First-principles data

InNb<sub>3</sub>O<sub>9</sub> (#4) / HSE / calculated direct gap E<sub>g</sub>^dir 4.42 eV
Co<sub>6</sub>FeGa<sub>3</sub> (#11), (010)-oriented surface / r²SCAN / electron work function 4.73 eV
L21 AlMn<sub>2</sub>V / GGA-PBEsol / ΔE<sub>f</sub> -0.28 eV atom⁻¹
Ga<sub>2</sub>GeS (#122) / a calculation of effective masses (r²SCAN on HSE06's structure, without spin-orbit coupling) / abs(E<sub>v</sub>↑ − E<sub>v</sub>↓) 0.00 eV
NiAs-type MgTe (P63/mmc), Li on Mg's site / a hydrogen-like model (on r²SCAN+rVV10's band mass) (remark: a hydrogen-like estimate) / acceptor ionisation energy (E<sub>A</sub> − E<sub>V</sub>) 0.02 eV / deepest defect level measured from the nearest band edge 0.02 eV
O<sub>4</sub>RuY (#7), (010)-oriented surface / r²SCAN / γ<sub>surf</sub> 1.24 J m⁻²
Co<sub>3</sub>Ga<sub>2</sub>Ta (#164) / r²SCAN / ΔE<sub>f</sub> -0.28 eV atom⁻¹
TbRh3Sn2 (P-3m1), face: (0 0 1) / a learned potential, on slabs that it relaxed and DFT didn't / ⟨γ⟩_Wulff (MLIP-relaxed slabs, not DFT-relaxed) 1.45 J m⁻² / fractional contribution of the dominant facet family to the Wulff surface area, using MLFF-relaxed rather than DFT-relaxed slabs 56 % / equilibrium crystal shape (ECS) flatness (slabs relaxed by ML potential, not DFT) 1.24 / elongation of the Wulff construction from slabs optimized with a machine learning interatomic potential but not with DFT 1 / sphericity Ψ of the Wulff construction from slabs optimized with a machine-learned interatomic potential and not with DFT 0.92 / {001} contribution to the surface area of the equilibrium crystal shape (ECS), from slabs optimized with an ML potential rather than DFT 1 %
Ba<sub>2</sub>O<sub>5</sub>Se (#107), start: r²SCAN / G0W0@r²SCAN / min. E<sub>g</sub>^dir (G0W0, r2SCAN start) 4.84 eV / offset of the smallest direct gap above the band gap in G0W0 starting from r2SCAN 0.00 eV
CuNi<sub>3</sub>O<sub>6</sub> (#2), (01-1)-oriented surface / r²SCAN / electron work function 6.50 eV
AlAu<sub>2</sub>Zn (#99) / r²SCAN / net magnetic moment μ 0.00 μB/atom
Cd2GeS4 (I-42m), (211) surface / r²SCAN / γ<sub>surf</sub> 0.42 J m⁻²
CrLuO<sub>4</sub> (#141) / HSE / calculated direct gap E<sub>g</sub>^dir 2.26 eV / crystal density 6.35 g/cc / energy above the convex hull of competing phases 4 meV atom⁻¹
Mo2CoB2 (Immm), (112) surface / the study of adsorption in BEEF-vdW (on RPBE's structures) / Bayesian error estimate σ for the adsorption energy of hydrogen (BEEF-vdW) 0.08 eV / BEEF-vdW ensemble standard deviation of the CO adsorption energy 0.16 eV / standard deviation of E<sub>ads</sub>(H) − E<sub>ads</sub>(CO) over the BEEF-vdW ensemble 0.09 eV
LiO<sub>2</sub>Sb (#15) / rev-vdW-DF2 / ΔE<sub>f</sub> -1.67 eV atom⁻¹
Hf<sub>3</sub>O<sub>8</sub>Sn (#3) / HSE / calculated E<sub>g</sub> 5.51 eV